formula; symmetry; system; functional; remark; result; experimental value
monoclinic TaMoCN; Cm, no. 8; -; DFT-r2SCAN; -; mean atomic volume 10.6 Å³/atom; -
tetragonal Pb2MnO4; P42/mbc, no. 135; -; r2SCAN+U; -; theoretical density 8.17 g/cm³; -
AlVO4; C2/m; -; r2SCANh; -; "ε∞ 4.40; frequency of the lowest-lying optic mode at the zone centre 141 cm⁻¹; highest optical phonon frequency for q → 0 including the nonanalytic term 1107 cm⁻¹; static birefringence 2.15; lowest IR-active phonon frequency 215 cm⁻¹"; -
cubic Fe3Al2Si3O12; Ia-3d, no. 230; -; r2SCAN+U; -; "shear modulus 97 GPa; elastic modulus (E) 246 GPa"; shear modulus 99 GPa (almandine garnet), Young's modulus 241.8 GPa (almandine)
orthorhombic Ca3Al2Sb4; Pnnm, no. 58; temperature: 900, bands: hse06, carriers: holes, doping: 19; strained cells' levels (r2SCAN, without spin-orbit coupling); -; valence-band deformation potential 1.9 eV; -
orthorhombic CuMgPt2O6; Cmmm, no. 65; temperature: 300; r2SCAN+U; without scattering by spins; "lattice thermal conductivity along the most conductive direction at 300 K (BTE, r2SCAN+U) 39.53 W/m-K; average κL at 300 K without isotope scattering (r2SCAN+U, phonon BTE) 27.11 W/m-K; lattice thermal conductivity along the a axis at 300 K from the Boltzmann transport equation with r2SCAN+U 23.49 W/m-K; κ_lat,b (300 K, BTE, r²SCAN+U) 17.19 W/m-K; κL along c at 300 K (r2SCAN+U, phonon BTE) 39.53 W/m-K"; -
AgScV2Te4; R3m; -; DFT-HSE06; -; calculated bandgap energy 0.77 eV; -
orthorhombic Hf4GaC2; Cmcm, no. 63; -; r2SCAN, for the best-conducting or the mean polarisation; above a zero of ε1 at 1.49 eV that is too damped to count; lowest plasmon energy for the electric field along the most conductive direction or averaged over directions 19.45 eV; -
tetragonal Ta2Ru4CdSn; P4/mmm, no. 123; -; r2SCAN+rVV10; -; "shear modulus 123 GPa; elastic modulus (E) 317 GPa"; -
hexagonal Zr5Al3C(0001) surface; P63/mcm, no. 193; -; DFT-r2SCAN; -; workfunction 3.46 eV; -
tetragonal Mg3InGaSn3Sb8; P-4, no. 81; -; DFT-r2SCAN; -; bulk modulus B 42 GPa; -
orthorhombic CsSr2I5; Cmcm, no. 63; temperature: 300; DFT-r2SCAN; -; c-axis lattice thermal conductivity at 300 K from the Boltzmann transport equation with r2SCAN 0.31 W/m-K; -